Simulation summary

We ran PET-OMAD-S (machine-learned potential) on β-Be3N2 and found that its VRH shear modulus G is 173.4 GPa, its Hill-averaged Young's modulus is 411.9 GPa, its elastic stiffness coefficient c11 is 472.4 GPa, its elastic stiffness coefficient c12 is 137.1 GPa, its elastic stiffness coefficient c13 is 81.04 GPa and its elastic stiffness coefficient c33 is 442.6 GPa.
We ran GW (G0W0 from r²SCAN) on MgCdSSe (P3m1) (+3% biaxial strain in the (0001) plane, other dimensions held) and found that its calculated band gap Eg is 2.46 eV.
When Ga2PSb (P-4m2) is calculated with DFT-PBEsol (remark: without LO-TO splitting), the highest phonon wavenumber at q = 0 (without LO–TO splitting) is 323 cm⁻¹.
When Bi2O2Se (I4/mmm) (+3% equibiaxial strain in (100)) is calculated with DFT (LDA), the strain-induced change in total energy is 14.82 meV/atom and the mean in-plane stress (negative in compression) is 4.180 GPa.
We ran r²SCAN+SOC on YPdAgGe2 (I-4m2) and found that its density of states N(E) averaged over approximately EF ± 0.2 eV is 0.310 states/eV per atom.
We ran DFT-PBEsol on In3GaAl2Sb6 (P3m1) and found that its bulk modulus is 47 GPa.
When Ba2Cd (C2/m) is calculated with DFT-r2SCAN, the unit-cell parameter a is 6.046 Å, the lattice parameter b is 6.046 Å, the length of lattice vector c is 8.314 Å, the ρ is 4.541 g/cm3, the average nearest-neighbor distance is 3.628 Å and the average distance d_avg from Cd to the 8 nearest atoms is 3.628 Å.
When NbRuSi (P4/nmm) is calculated with DFT-PBEsol, the bulk resistivity at room temperature is 34.9 μΩ·cm.